Simulation summary

hexafluorobutadiene adsorbed on Ge(100)-(2×1), with one Cl on each dimer atom, coverage 0.78 per nm², intact by r²SCAN+rVV10 -> min. nonbonded d(C···Cl), C in adsorbate, Cl in surface 3.27 Å